{"formula": "L21 TiPd2Al", "xc": "SevenNet-l3i5 (machine-learned potential)", "V/N [Å^3/atom]": 15.3}
{"formula": "NdIrInAlGa3", "sg": "No. 69", "xc": "SevenNet-l3i5 (machine-learned potential)", "remark": "not the ground state", "V/N [Å^3/atom]": 20.0}
{"formula": "Ag2Zn2TeO6", "sg": "C2/m", "xc": "MACE-MPA-0 (machine-learned potential)", "V/N [Å^3/atom]": 14.9}
{"formula": "Hg2Zn3Se4Te", "sg": "No. 160", "xc": "HSE06", "V/N [Å^3/atom]": 26.8}